Computed values

* low-density a-InGaZnO4 (ρ = 4.75 g/cm³), O atom (bonded to 1 In and 3 Zn; 3.09 Å from the defect) at interstitial H (charge -1; as H on metal; nearest metals In at 1.9 Å, In at 1.9 Å, Ga at 3.2 Å, Ga at 3.2 Å and Zn at 3.3 Å): DFT (r2SCAN) (remark: such values missed their lab check; a learned potential made the glass; usually not the lowest form at this charge; includes a lasting rearrangement of the glass) ¹⁷O quadrupolar coupling constant C_Q 2.87 MHz, EFG tensor asymmetry 0.39